Calculations on the recoil ejection of F from the surface of F-modified Al(110) (26.7 F nm⁻² added to the bare surface) (kick along the outward normal to the F atom, which has 2 F-Al bonds to the surface and is outermost, 0.90 nm² cell at 0 K, one trajectory after a recoil of 9.202 eV) with r2SCAN molecular dynamics yield a normal component of the F kinetic energy after 5.72 fs of 7.79 eV, a normal component of the F kinetic energy after 12.21 fs of 5.56 eV, a normal component of the F kinetic energy after 18.61 fs of 4.02 eV, a normal component of the F kinetic energy after 27.78 fs of 2.75 eV, a normal component of the F kinetic energy after 38.74 fs of 2.01 eV and a normal component of the F kinetic energy after 49.13 fs of 1.66 eV.
With r2SCAN molecular dynamics, we obtain for the recoil ejection of F from the surface of fluorinated rutile GeO2(110), with 5.6 terminal F and 5.6 bridging F per nm² (kick along the outward normal to the F atom, which has 1 F-Ge bond to the surface and is outermost, 1.07 nm² cell at 0 K, one trajectory after a recoil of 5.418 eV) a normal component of the F kinetic energy after 7.73 fs of 3.67 eV, a normal component of the F kinetic energy after 17.91 fs of 1.83 eV, a normal component of the F kinetic energy after 32.6 fs of 0.89 eV, a normal component of the F kinetic energy after 50.59 fs of 0.54 eV and a normal component of the F kinetic energy after 74.58 fs of 0.37 eV.